cubic Ru (ruthenium) (space group Fm-3m), (110) biaxial tension, equal in-plane strains, zero out-of-plane normal stress by r²SCAN -> lowest Christoffel eigenvalue ρv² over all propagation directions (2% biaxial strain) 107.3 GPa
cubic ZrN (zirconium nitride) (space group Fm-3m), uniaxial tension along [100] superimposed on a constant hydrostatic pressure of 4 GPa, other stress components relaxed, stress and strain relative to the hydrostatic state by r²SCAN -> minimum eigenvalue of the acoustic tensor at 7.5% tensile strain 95.5 GPa
CuBe (space group Pm-3m), in shear on (110) along [001], other stresses relaxed by r²SCAN -> effective elastic constant of the slowest sound wave at shear strain γ = 7% 27.9 GPa, effective elastic constant of the slowest sound wave at shear strain γ = 10.5% 12.6 GPa
hexagonal AlTi2C (space group P6_3/mmc), MAX phase, uniaxial tension along [10-10], all other stress components relaxed by r²SCAN -> minimum eigenvalue of the acoustic tensor at 10% tensile strain 80.7 GPa, minimum eigenvalue of the acoustic tensor at 12.5% tensile strain 64.0 GPa
rhombohedral Ga2O3 (gallium oxide) (space group R-3c), corundum-type, under pure shear stress along [2-1-10] on (0001) by r²SCAN -> effective elastic constant of the slowest sound wave at shear strain γ = 14% 27.2 GPa
cubic ZrC (zirconium carbide) (space group Fm-3m), under (111)[11-2] shear, all other stress components relaxed by r²SCAN -> effective elastic constant of the slowest sound wave at shear strain γ = 14% 107.6 GPa
hexagonal MoP (molybdenum phosphide) (space group P-6m2), WC-type, uniaxial tension along [0001], other stress components relaxed by r²SCAN (remark: past the first instability in r2SCAN) -> minimum eigenvalue of the acoustic tensor at 17.5% tensile strain 50.7 GPa, minimum eigenvalue of the acoustic tensor at 20% tensile strain 40.6 GPa, minimum eigenvalue of the acoustic tensor at 32.5% tensile strain -9.8 GPa
orthorhombic HfO2 (hafnium oxide) (space group Pca2_1), polar orthorhombic structure with a > c > b, (001) plane sheared in the [100] direction, all other stresses relaxed to zero by r²SCAN -> effective elastic constant of the slowest sound wave at shear strain γ = 7% 21.6 GPa
cubic BeSe (beryllium selenide) (space group F-43m), under (111)[1-10] shear, all other stress components relaxed by r²SCAN -> effective elastic constant of the slowest sound wave at shear strain γ = 35% 5.1 GPa
hexagonal BN (boron nitride) (space group P6_3/mmc), layered hexagonal, shear on the (10-10) plane toward [-12-10], all other stress components held at zero by r2SCAN+rVV10 -> effective elastic constant of the slowest sound wave at shear strain γ = 1.4% 0.8 GPa
tetragonal TiAl (titanium aluminide) (space group P4/mmm), L1_0 structure under [100] compression, free to relax in all other stress components by r²SCAN (remark: run without spin, though a magnetic state lies lower at the highest stress) -> lowest elastic wave modulus when strained 12% in compression 22.2 GPa
hexagonal V2AlC (vanadium aluminum carbide) (space group P6_3/mmc), MAX phase, uniaxial tension along [10-10], all other stress components relaxed by r²SCAN -> minimum eigenvalue of the acoustic tensor at 22.5% tensile strain 13.6 GPa
hexagonal WC (tungsten carbide) (space group P-6m2), structure type WC, equal biaxial tensile strain parallel to (10-10), stress-free along the normal by r²SCAN -> lowest Christoffel eigenvalue ρv² over all propagation directions (8% biaxial strain) 156.4 GPa, lowest Christoffel eigenvalue ρv² over all propagation directions (10% biaxial strain) 70.9 GPa
cubic BAs (boron arsenide) (space group F-43m), under uniaxial strain perpendicular to (100), in-plane lattice parameters fixed by r²SCAN -> minimum eigenvalue of the acoustic tensor at 27% tensile strain 8.3 GPa
cubic MgAl2O4 (magnesium aluminate) (space group Fd-3m), spinel structure, shear on (111) along [11-2], other stresses relaxed by r²SCAN -> effective elastic constant of the slowest sound wave at shear strain γ = 31.5% 56.9 GPa